Calculated properties

[HSE06] monoclinic Ga2O3, zinc replacing gallium neighboring carbon replacing oxygen, charge 0, spin 1/2, on the Ga site with 4 O at a mean 1.84 Å and the O site with 3 Ga at a mean 1.87 Å, about C1 symmetry, nucleus: Ga with 4 O at 1.80 to 2.00 Å, 2.8 Å from the atom with the most spin (remark: the isotropic part lacks core polarization): ⁶⁹Ga A-tensor eigenvalue of least magnitude = 73.2 MHz, middle principal value of A(⁶⁹Ga) by magnitude = 74.2 MHz, ⁶⁹Ga principal hyperfine coupling constant (largest in magnitude) = 91.9 MHz
[r²SCAN+rVV10] single Bi adatom at a close-packed step of Nb(110) (remark: this method missed its lab check on barriers; the slab's magnetism may be an artefact): activation energy for adatom hopping along the foot of the step = 0.493 eV
[DD-r²SCAN] rock-salt MgO, boron replacing magnesium, total magnetization (μB): 0 for q = +1, 1 for q = 0: trap level Et − Ev (0/+) = 6.76 eV, donor ionization energy (0/+) = 1.86 eV
[r²SCAN+rVV10] H/Ge(110) surface, H-covered everywhere but the reaction site, reaction SiF4(g) → SiF3* + F* (dissociative adsorption) at two bonded surface atoms (bare Ge and bare Ge), surface supercell of 1.36 nm²: ZPE(TS) − ZPE(adsorbed state) = -0.01 eV, difference in zero-point energy between the transition state and the separated reactants = 0.00 eV, zero-point correction to E_ads before reaction = 0.01 eV, ΔZPE of reaction (separated reactants → product) = 0.00 eV
[r²SCAN+rVV10] SiO2(101) surface (α-cristobalite) bearing 4.9 OH/nm² as single silanols, reaction O-H* + Co(acac)3 → O-Co(acac)2* + Hacac (first ligand exchange), surface supercell of 1.63 nm² (remark: this method missed its lab check on barriers; the saddle may be that of another motion): maximum uphill energy along the full pathway through desorption, from any state to any later one = 1.84 eV
[RPBE//r²SCAN+rVV10] hydroxylated rutile SnO2(110), with 4.7 terminal OH and 4.7 bridging OH per nm², reaction O-H* + Ga(NMe2)3 → O-Ga(NMe2)2* + HNMe2 (first ligand exchange), 1.29 nm² cell (remark: r2SCAN+rVV10 missed its lab check on barriers; no saddle was found; sensitive to the slab's thickness; the barrier from the intact adsorbed state is unknown; the path ends above the lowest product, and the step's own rise may be far lower): maximum uphill energy along the full pathway through desorption, from any state to any later one = 0.76 eV
[HSE06] wurtzite ZnO in No. 186, missing zinc atom neighboring silver replacing zinc, minimum-energy configuration at every charge state (remark: not checked against measurements): ε(0/-1) − E_VBM at ΔV/V = -1.5% (hydrostatic) = 0.696 eV, ε(0/-1) − E_VBM at ΔV/V = +1.5% (hydrostatic) = 0.743 eV, Fermi level above EV at which the stable charge state changes between 0 and -1, with -2% biaxial strain in the (001) plane = 0.667 eV, Fermi level above EV at which the stable charge state changes between 0 and -1, with +2% biaxial strain in the (001) plane = 0.756 eV, (0/-1) charge transition level above the VBM at -1% strain under uniaxial stress along [100], most favorable defect orientation = 0.695 eV, (0/-1) charge transition level above the VBM at +1% strain under uniaxial stress along [100], most favorable defect orientation = 0.708 eV
[G0W0@ωB97X-D3(BJ)//ωB97X-D3(BJ)] gaseous TaO(OH)(OtBu)2, name: bis(tert-butoxo)(hydroxo)oxotantalum (remark: not checked against measurements): EB of occupied level 19 (numbered from the HOMO, degenerate levels grouped) = 26.1 eV, EB of occupied level 20 (numbered from the HOMO, degenerate levels grouped) = 30.4 eV
[r2SCAN] amorphous InGaZnO_x (In/Ga/Zn molar ratio 5/1/6), Zn atom (bonded to 4 O; 3.88 Å from the defect) at interstitial H (charge -1; as H on metal; nearest metals Zn at 1.6 Å, Zn at 1.9 Å, In at 2.0 Å, Zn at 2.2 Å and In at 3.4 Å) (remark: such values missed their lab check; a learned potential made the glass; usually not the lowest form at this charge): ⁶⁷Zn quadrupole coupling constant (C_Q) = -9.8 MHz, quadrupolar asymmetry parameter ηQ = 0.55
[r2SCAN] cubic Y2O3 in Ia-3, Al on Y's site next to F on O's site, charge -1, C1 symmetry (remark: the structure may be metastable in r2SCAN): mean Al–O distance (defect Al to 3 O neighbours) = 1.835 Å, mean F–Y distance (defect F to 2 Y neighbours) = 2.269 Å, net spin magnetic moment = 0 μ_B
[HSE06] an O vacancy near the interface of HfO2 on GaN(0001), 3.3 Å into the amorphous HfO2 from interface 1, the Ga face, (0001), of GaN against HfO2, at a site bonded to 4 Hf (remark: one site in one model): total spin magnetization in charge state -1 = 1 μ_B, d(Hf–Hf), shortest across the vacancy in the -1 charge state = 3.06 Å, Hirshfeld spin moment of the Hf atom carrying the most spin, charge state -1 = 0.27 μ_B
[HISS] B_i near the SiO2/Si(001) interface in model 2, 0.6 Å into the Si from interface 1, bonded to 2 O + 1 Si at charge +1, bonded to 2 O + 1 Si at charge -1 (remark: one site in one model; includes a wider rearrangement of the stack; not converged with the cell's size; the same calculation in HSE06 missed its lab check): thermodynamic transition level ε(+1/0) relative to the Si valence band maximum = 0.45 eV
[HSE06] AlGa7As8 in No. 216, zirconium replacing aluminum, atomically ordered alloy (remark: spin-orbit coupling matters here, and is left out; less sure for a partly filled d or f shell; this method missed its lab check): trap level Et − Ev (0/+) = 1.10 eV, donor ionization energy (0/+) = 0.38 eV
[G0W0@ωB97X-D3(BJ)//ωB97X-D3(BJ)] gaseous ScCp2(SiH3), name: bis(cyclopentadienyl)(silyl)scandium (remark: not checked against measurements): EB of occupied level 1 (numbered from the HOMO, degenerate levels grouped) = 7.7 eV, EB of occupied level 2 (numbered from the HOMO, degenerate levels grouped) = 8.8 eV, EB of occupied level 3 (numbered from the HOMO, degenerate levels grouped) = 9.2 eV, EB of occupied level 4 (numbered from the HOMO, degenerate levels grouped) = 9.3 eV, EB of occupied level 5 (numbered from the HOMO, degenerate levels grouped) = 9.4 eV, EB of occupied level 6 (numbered from the HOMO, degenerate levels grouped) = 11.0 eV
[r2SCAN] non-crystalline In-Zn oxide of metal composition In:Zn = 2:1, In atom (with a share of the trapped electrons; neighbours O at 2.12, 2.14, 2.21, 2.21 and 2.38 Å; nearest metal In at 2.81 Å; 4.39 Å from the defect) at interstitial H (charge -1; as a hydroxyl; nearest metals In at 2.4 Å, In at 2.5 Å, In at 2.6 Å, Zn at 2.6 Å and In at 2.9 Å) (remark: a learned potential made the glass; the structure isn't a minimum in HSE06; it may ionize in a larger cell; metals trap two of the electrons, and in HSE06 such forms are almost never as stable as charge +1; includes a lasting rearrangement of the glass): gain ΔNs in sphere-integrated s-state occupation, referenced to the same atom in the defect-free system = 0.05
[harmonic transition-state theory on optB88-vdW//rev-vdW-DF2] loss of one I atom from adsorbed CH3CH2I to the Ir(111) surface, leaving C2H5* and I*, at an iodine precoverage of 4.8 atoms per nm², A = 1.03 nm² (remark: the same calculation in rev-vdW-DF2 missed its lab check on clean surfaces' barriers; further bonds break past the saddle): log10 kf(200 °C) in s⁻¹ = 9.9, log10 kf(300 °C) in s⁻¹ = 10.3, log10 kf(400 °C) in s⁻¹ = 10.7, log10(k_rev/s⁻¹) at 300 °C, per site at unit coverages = 5.5
[HSE06] bixbyite In2O3 in No. 206, oxygen interstitial neighboring tin replacing indium, charge state 0, total spin 1/2, In site with CN = 6 (avg. In–O 2.19 Å), point group ≈ C1 (remark: this charge is never the stable one): total spin population on the In atoms = -0.01 electrons, total spin population on the O atoms = 1.02 electrons, total spin population on the Sn atoms = -0.01 electrons
[HSE06] monoclinic HfO2, sulfur replacing oxygen neighboring barium replacing hafnium, minimum-energy configuration at every charge state (remark: not checked against measurements): change in defect formation energy at -1.5% volumetric strain under hydrostatic deformation, charge state +2, Fermi level at the VBM = 380 meV, change in defect formation energy at +1.5% volumetric strain under hydrostatic deformation, charge state +2, Fermi level at the VBM = -405 meV, ΔE_form (-2% biaxial strain, (001) plane, q = +2, EF at VBM) = 783 meV, ΔE_form (+2% biaxial strain, (001) plane, q = +2, EF at VBM) = -912 meV, ΔE^f (q = +2, EF = Ev, σ ∥ [100], ε = -1%) = 110 meV, ΔE^f (q = +2, EF = Ev, σ ∥ [100], ε = +1%) = -122 meV
[harmonic transition-state theory on optB88-vdW//rev-vdW-DF2] reaction PtF6* + H* → PtF5* + HF* on Si-terminated PtSi(011) (axes b < a < c) precovered with 2.5 H per nm², A = 1.58 nm² (remark: the same calculation in rev-vdW-DF2 missed its lab check on clean surfaces' barriers; it may split as it lands; a lower path, on which other bonds change too, may exist; the path may rise further; only an estimate, as no saddle converged; may be too fast, as any rise to the separated fragments isn't counted; further bonds break past the saddle): log10 of the forward rate constant in site⁻¹ s⁻¹ at 200 °C and unit coverages = 2.0, log10 of the forward rate constant in site⁻¹ s⁻¹ at 300 °C and unit coverages = 4.0, log10 of the forward rate constant in site⁻¹ s⁻¹ at 400 °C and unit coverages = 5.4
[B3LYP-D4/C-PCM with no outer waters] [Ca(C6H5O2)(H2O)5]⁺ dissolved in water, pentagonal bipyramidal, singlet, ligand bound by 1 phenolic O and 1 phenolic OH, protonated at coordinated phenolic O; ligand, in any protonation state: catecholate: Ca–O(phenolic) bond length = 2.318 Å, bond length from Ca to the ligand's phenolic OH = 2.453 Å, shortest Ca–OH2 bond length = 2.394 Å, d_max(Ca–OH2) = 2.474 Å
[HSE06] luzonite AlGa3As4 in No. 215, gold replacing gallium, atomically ordered alloy (remark: not converged with the cell's size; spin-orbit coupling matters here, and is left out; less sure for a partly filled d or f shell; a lower state may be missing): acceptor ionization energy (-/0) = 0.40 eV, trap depth Ec − Et (-/0) = 1.27 eV
[r2SCAN] zinc-blende GaAs in F-43m, S on As's site next to a vacancy of As, net spin 1 μB at charge +1 and 0 μB at charge 0 (remark: one charge is never the lowest (negative U); one vibration describes it poorly; such barriers missed their lab check, and real ones can be far lower): classical hole trapping barrier from configuration-coordinate potential energy curves, defect charge 0 before capture = 0.05 eV
[DLPNO-CCSD(T)/CBS//B3LYP-D4 plus ωB97M-V/SMD solvation] solution-phase reaction H2O + Al(OH)2(PH2)(H2O) → PH3 + Al(OH)3(H2O) (solvent: water), 1 molar in pure water, molecules treated as undissociated, explicit solvent omitted (remark: checked against only a few measurements): G(products) − G(reactants) at 25 °C = -93.1 kJ/mol
[transition-state theory on RPBE-D3(0) on r²SCAN+rVV10 geometries] one He atom on free-standing monolayer 1H-MoS2 with a vacancy of one Mo and all its six S neighbours (remark: not checked against measurements; the empty opening is metastable; rough, by a factor of ten or more; no tunnelling): log10 of the through-sheet barrier-crossing rate (s⁻¹ per pore, from the gas phase at 1 bar, 25 °C) = 0.6, log10 of the through-sheet barrier-crossing rate (s⁻¹ per pore, from the gas phase at 1 bar, 400 °C) = 4.5